Simulation summary

Task: estimate the HSE06 on r2SCAN geometries result for a Ga atom (bonded to 5 O; 2.83 Å from the defect) at interstitial H (charge +1; as a hydroxyl; nearest metals Zn at 2.5 Å, Ga at 2.6 Å, In at 2.6 Å, Ga at 2.8 Å and Ga at 2.8 Å) in amorphous In-Ga-Zn oxide (In:Ga:Zn = 1:4:1) (remark: such values missed their lab check; a learned potential made the glass; includes a lasting rearrangement of the glass).
Answer: ⁷¹Ga quadrupolar coupling constant C_Q -17.5 MHz

Task: estimate the r2SCAN meta-GGA result for a Ga atom (bonded to 4 O; 3.27 Å from the defect) at interstitial H (charge -1; as H on metal; nearest metals Ga at 1.5 Å, Ga at 1.9 Å, Ga at 2.8 Å, In at 3.0 Å and Ga at 3.1 Å) in amorphous oxide of In and Ga in the atomic ratio 1:2 (remark: such values missed their lab check; a learned potential made the glass; usually not the lowest form at this charge; the sign means little, as η is near 1).
Answer: ⁷¹Ga quadrupolar coupling constant C_Q -11.5 MHz and quadrupolar asymmetry parameter ηQ 0.94

Q: What does LAK on r2SCAN geometries give for a Ga atom (bonded to 4 O; 3.80 Å from the defect) (the lower in coupling of 2 such) at interstitial H (charge +1; as a hydroxyl; nearest metals Ga at 2.4 Å, Ga at 2.4 Å, Ga at 2.5 Å, Ga at 2.5 Å and Ga at 2.6 Å) in Ga2O3 in the amorphous phase (remark: such values missed their lab check; a learned potential made the glass)?
A: The ⁷¹Ga quadrupolar coupling constant C_Q is 13.8 MHz.

Task: estimate the HSE06 on r2SCAN geometries result for a Ga atom (bonded to 4 O; 3.49 Å from the defect) at interstitial H (charge -1; as a hydroxyl; nearest metals Ga at 2.4 Å, Ga at 2.6 Å, Ga at 2.9 Å, Zn at 3.0 Å and Ga at 3.1 Å) in amorphous oxide of Ga and Zn in the atomic ratio 2:1 (remark: such values missed their lab check; a learned potential made the glass; metals trap two of the electrons).
Answer: ⁷¹Ga quadrupolar coupling constant C_Q -18.3 MHz

Q: What does LAK on r2SCAN geometries give for a Ga atom (bonded to 5 O; 2.52 Å from the defect) at interstitial H (charge -1; as H on metal; nearest metals Ga at 1.6 Å, Ga at 2.1 Å, Ga at 2.5 Å, Ga at 3.0 Å and Ga at 3.7 Å) in amorphous Ga-Zn oxide (Ga:Zn = 5:1) (remark: such values missed their lab check; a learned potential made the glass; usually not the lowest form at this charge; includes a lasting rearrangement of the glass)?
A: The ⁷¹Ga quadrupolar coupling constant C_Q is -12.5 MHz.

Q: What does r2SCAN meta-GGA give for a Ga atom (with a share of the trapped electrons; neighbours O at 1.86, 1.89 and 1.92 Å; nearest metal In at 2.62 Å; 2.09 Å from the defect) at an O vacancy holding one H (charge -1; as H on metal; the missing O was bonded to 2 In, 1 Ga and 1 Zn; nearest metals Ga at 2.1 Å, In at 2.1 Å, Zn at 2.5 Å, In at 2.5 Å and In at 3.6 Å) in non-crystalline In–Ga–Zn oxide with [In]:[Ga]:[Zn] = 3:2:1 (remark: such values missed their lab check; a learned potential made the glass; metals trap two of the electrons, and in HSE06 such forms are almost never as stable as charge +1; includes a lasting rearrangement of the glass)?
A: The ⁷¹Ga quadrupolar coupling constant C_Q is 37.0 MHz and the quadrupolar asymmetry parameter ηQ is 0.15.

Task: estimate the r2SCAN meta-GGA result for a Ga atom (bonded to 4 O; 2.66 Å from the defect) at an O vacancy holding two H (charge 0; as two H on metals; the missing O was bonded to 3 Ga; nearest metals Ga at 1.9 Å, Ga at 1.9 Å, Ga at 2.1 Å, Ga at 3.1 Å and Ga at 3.6 Å) in amorphous oxide of In and Ga in the atomic ratio 1:5 (remark: such values missed their lab check; a learned potential made the glass).
Answer: ⁷¹Ga quadrupolar coupling constant C_Q -15.5 MHz and quadrupolar asymmetry parameter ηQ 0.51

Task: estimate the r2SCAN meta-GGA result for a Ga atom (bonded to 4 O; 3.91 Å from the defect) at interstitial H (charge -1; as H on metal; nearest metals Zn at 1.6 Å, Ga at 2.1 Å, Ga at 2.4 Å, Zn at 3.0 Å and Zn at 3.1 Å) in amorphous Ga-Zn oxide (Ga:Zn = 1:1) (remark: such values missed their lab check; a learned potential made the glass; usually not the lowest form at this charge; the sign means little, as η is near 1).
Answer: ⁷¹Ga quadrupolar coupling constant C_Q 9.7 MHz and quadrupolar asymmetry parameter ηQ 0.91